r²SCAN+rVV10 gives the reaction SiH3* → SiH2* + H* (decomposition of an adsorbed fragment; the group's H moves to a surface Si atom that is three or more bonds from its site, and its Si atom bonds to a surface Si atom that is bonded to its site) at the two atoms of one dimer (Si-SiH3 and Si-H) on otherwise pristine Si(001)-2×1 surface except for one Ge atom located just underneath the site (surface cell area 2.36 nm²) (remark: this method missed its lab check on barriers; a bare dimer is flat rather than buckled in some state; a spin crossing wasn't calculated; a structure isn't fully relaxed) an activation barrier of 0.92 eV.
optB88-vdW//r²SCAN+rVV10 gives the reaction O-H* + Mo(MeCp)(CO)2(NO) → O-Mo(CO)2(NO)* + MeCpH (Mo(MeCp)(CO)2(NO) = dicarbonyl(methylcyclopentadienyl)(nitrosyl)molybdenum) on hydroxylated ZrO2(-111) in the monoclinic phase, with 4.5 bridging OH/nm² (1.33 nm² surface unit cell) (remark: r2SCAN+rVV10 missed its lab check on barriers) an activation barrier (from the adsorbed state) of 0.98 eV and a transition-state energy (relative to the separated reactants) of -0.10 eV.
RPBE//r²SCAN+rVV10 gives the reaction O-Zr(C5H5)(NMe2)2* → O-ZrH(C5H5)(NMe2)* + MeN=CH2 (β-hydride elimination; following O-H* + ZrCp(NMe2)3 → O-Zr(C5H5)(NMe2)2* + HNMe2; the grafted Zr is bonded to one O of the surface) on α-cristobalite SiO2(101) with 4.9 single silanols per nm² (1.63 nm² cell) (remark: not checked against measurements) an activation barrier of 1.90 eV, a reverse barrier (from the adsorbed products) of 0.57 eV and an overall barrier (largest rise from any state to a later one, desorption included) of 1.90 eV.
r²SCAN+rVV10 gives the reaction Si-H + H2O → Si-OH + H2 of one molecule with one Si-H bond in hydrogenated a-Si containing 10 atomic percent hydrogen (represented by H12Si108) (at one 1.5 Å bond picked for a low transition state, with the attacked Si bonded to H at 1.50, Si at 2.32, Si at 2.37 and Si at 2.38 Å, and the leaving H to 1 Si) (remark: barely checked against measurements; a learned potential made the glass; other bonds change too; probably about 0.2 eV too low, to judge by coupled cluster on molecules; includes the molecule's move from another atom, where it may react more easily) an activation barrier (from the molecule's lowest state beside the bond) of 1.97 eV.
HSE06-D3(BJ)//r²SCAN+rVV10 with a ωB97M-V cluster correction predicts that the reaction SiH2Cl2(g) → SiHCl2* + H* (dissociative adsorption) at the two atoms of one dimer (bare Si and bare Si) on bromine-passivated (2×1) reconstruction of the silicon (001) surface, outside the reaction site (surface cell area 2.36 nm²) (remark: r2SCAN+rVV10 missed its lab check on barriers) has an activation barrier (from the adsorbed state) of 0.59 eV, a transition-state energy (relative to the separated reactants) of -0.24 eV, a reverse barrier of 2.05 eV and an overall barrier (largest rise from any state to a later one) of 0.59 eV.
ωB97M-V//r²SCAN+rVV10 predicts that the reaction O-[C4H12NSi]* + Hf(OtBu)4 → O-Hf(OtBu)3* + [C4H12NSi]OtBu (Hf(OtBu)4 = tetrakis(tert-butoxo)hafnium) at a full inhibitor layer of bis(dimethylamino)dimethylsilane (bound by SiMe2(NMe2)2 + H* → SiC4H12N* + C2H7N; 1.7 per nm²) on a-HfO2 (6.7 OH/nm²) (1.19 nm² surface unit cell) (remark: not checked against measurements; crowded by its periodic images; from a constrained structure, not a true saddle; one patch of a glass that a learned potential made) has an activation barrier (from the adsorbed state) of 2.24 eV.
rev-vdW-DF2//r²SCAN+rVV10 gives the reaction C3H9Si* + H2O → C3H10OSi + H* at a full inhibitor layer of (dimethylamino)trimethylsilane (bound by SiMe3(NMe2) + H* → SiC3H9* + C2H7N; 2.0 per nm²) on β-Si3N4(0001) with 6.0 OH/nm² and 6.0 NH/nm² (1.50 nm² surface unit cell) (remark: r2SCAN+rVV10 missed its lab check on layers' densities and losses; the slab has a lower form) an activation barrier (from the adsorbed state) of 1.40 eV, a transition-state energy (relative to the separated reactants) of 1.09 eV, a reaction energy (from the separated reactants to the adsorbed products) of -0.27 eV, a reaction energy (from the separated reactants to the separated products) of 0.52 eV and a desorption energy of the gaseous product of 0.79 eV.
rev-vdW-DF2//r²SCAN+rVV10 gives the ligand transfer O* + Htfac → O-H* + tfac* (tfac = trifluoroacetylacetonate), which hands tfac to a top Zn atom (originally bonded to 3 O) on bare wurtzite ZnO(10-10) (1.34 nm² cell) (remark: not checked against measurements; a higher saddle may lie on the way; a lower path may exist; the saddle covers only a later part of the step; the saddle may be that of another motion) an activation barrier (from the start of the path) of 0.08 eV, a transition-state energy (relative to the separated reactants) of -1.36 eV and an overall barrier (largest rise from any state to a later one) of 0.08 eV.
ωB97M-V//r²SCAN+rVV10 predicts that the reaction AsH3 → AsH2* + H* (with the H going to the surface's N or O, opening one of the surface's Si-N bonds) on amorphous Si2N2O with surface coverages of 1.7 nm⁻² for NH2, 3.4 nm⁻² for OH and 3.4 nm⁻² for NH (1.18 nm² surface unit cell) (remark: r2SCAN+rVV10 missed its lab check on barriers; its edge-sharing tetrahedra may be unusually reactive; one patch of a glass that a learned potential made; the slab has a lower form) has an activation barrier (from the adsorbed state) of 1.88 eV and a transition-state energy (relative to the separated reactants) of 1.53 eV.
ωB97M-V//r²SCAN+rVV10 predicts that the reaction O-H* + BuCCH → O-(BuCCH·H)* (BuCCH = 1-hexyne) on amorphous Al2O3 with 7.2 OH per nm² (1.11 nm² cell) (remark: r2SCAN+rVV10 missed its lab check on barriers; includes a surface proton's move; one patch of a glass that a learned potential made; other bonds change too; the slab has a lower form) has an activation barrier (from the adsorbed state) of 1.71 eV.
RPBE//r²SCAN+rVV10 predicts that the reaction SiMe2(NMe2)2 → SiMe2(NMe2)* + NMe2* (dissociative adsorption) on bare TiN(100) (1.16 nm² cell) (remark: r2SCAN+rVV10 missed its lab check on barriers; crowded by its periodic images; its electronic state is in doubt) has an activation barrier (from the adsorbed state) of 0.74 eV and an overall barrier (largest rise from any state to a later one) of 1.64 eV.
rev-vdW-DF2//r²SCAN+rVV10 predicts that the etch step *Al + *NH2 + HF(g) → *Al-F + NH3(g) (HF turning NH2 into NH3) on AlN(0001), with NH2 on three in four of the top Al atoms and NH3 on the rest (1.00 nm² cell) (remark: not checked against measurements; a higher saddle may lie on the way; the polar slab has an unscreened field; the saddle covers only a later part of the step) has an activation barrier (from the start of the path) of 1.66 eV and a transition-state energy (relative to the separated reactants) of 0.82 eV.
optB88-vdW//r²SCAN+rVV10 predicts that the reaction SiMe2(NMe2)2 → C6H17N2Si* + H* (by C-H scission; SiMe2(NMe2)2 = bis(dimethylamino)dimethylsilane) on clean Ru(0001) (1.01 nm² surface unit cell) (remark: r2SCAN+rVV10 missed its lab check on barriers) has an activation barrier (from the adsorbed state) of 0.39 eV and a transition-state energy (relative to the separated reactants) of -1.27 eV.
r²SCAN+rVV10 predicts that the reaction SiH2* → SiH* + H* (decomposition of an adsorbed fragment; the group's H moves to a surface Ge atom that is bonded to its site) bridging neighbouring atoms of two dimers in one row (Ge and Ge) on otherwise clean Ge (001)-2×1 surface with +1.5% in-plane lattice strain (surface cell area 2.64 nm²) (remark: this method missed its lab check on barriers; a state with two lone dangling bonds may have a lower, spin-polarized form) has an activation barrier of 1.03 eV and a reverse barrier of 0.72 eV.
r²SCAN+rVV10 predicts that the reaction HfCpCl3 → C5H4Cl3Hf* + H* (by C-H scission; HfCpCl3 = trichloro(cyclopentadienyl)hafnium) on bare Mo(110) (1.12 nm² cell) (remark: this method missed its lab check on barriers; a lower path may exist; other bonds change too; the adsorbed molecule has a nearly broken bond) has an activation barrier (from the adsorbed state) of 0.45 eV.
HSE06-D3(BJ)//r²SCAN+rVV10 with a CCSD(T) cluster correction gives the reaction H(g) + F* → HF(g) (abstraction by a radical) at a surface C atom on otherwise H-covered 4H-SiC(000-1) (a neighbouring C bears H, 0.98 nm² cell) (remark: r2SCAN+rVV10 missed its lab check on barriers) an activation barrier (from the adsorbed state) of 0.80 eV, a transition-state energy (relative to the separated reactants) of 0.78 eV, a reverse barrier (from the adsorbed products) of 2.80 eV and an overall barrier (largest rise from any state to a later one, desorption included) of 0.80 eV.
optB88-vdW//r²SCAN+rVV10 predicts that the reaction C2H3O2* + H2 → AcOH + H* at a full inhibitor layer of acetic acid (bound by AcOH + OH* → C2H3O2* + H2O; 3.9 per nm²) on a-Ta2O5 (4.7 OH/nm²) (1.27 nm² surface unit cell) (remark: r2SCAN+rVV10 missed its lab check on layers' densities and losses; one patch of a glass that a learned potential made; the reference surface relaxed to a lower form; the slab has a lower form) has an activation barrier (from the adsorbed state) of 0.92 eV, a transition-state energy (relative to the separated reactants) of 0.80 eV, a reaction energy (from the separated reactants to the adsorbed products) of 0.80 eV, a reaction energy (from the separated reactants to the separated products) of 1.98 eV and a desorption energy of the gaseous product of 1.18 eV.
ωB97M-V//r²SCAN+rVV10 gives the ligand transfer F* + HBr → Br* + HF, which hands Br to a top Ga atom (originally bonded to 3 F and 2 O) on fluorine-passivated β-Ga2O3(010) with 11.6 fluorine atoms per nm² (surface unit cell of 1.37 nm²) (remark: r2SCAN+rVV10 missed its lab check on barriers; the barrier may be largely the molecule's release from another site; the surface is metastable, as it has a lower form) an activation barrier (from the adsorbed state) of 0.16 eV, a transition-state energy (relative to the separated reactants) of -0.50 eV, a reverse barrier (from the adsorbed products) of 1.03 eV and an overall barrier (largest rise from any state to a later one, desorption included) of 0.94 eV.